DFT results

crystal	symmetry	case	method	remark	result
the gas-phase ligand exchange VCl4 + Si2H6 → VHCl3 + SiH3SiH2Cl	-	-	ωB97X-D3(BJ)	-	entropy change from separated reactants to the transition state on the doublet potential energy surface at 298 K and 1 bar -150.3 J/(mol K); ΔZPVE from the separated reactants to the doublet TS 4.5 kJ mol⁻¹
ordered Hf0.5Zr0.5O2	Pc	La_Zr-Sr_Hf, an ordered alloy, in its lowest form at each charge	DFT (r2SCAN)	the supercell may bias an open shell's anisotropy; not checked against measurements	slope of the defect formation energy versus biaxial strain in the (001) plane (tensile positive) for charge state 0 -463 meV/%; slope of defect formation energy vs. axial tensile strain, uniaxial stress in the [100] direction, q = 0 -63 meV/%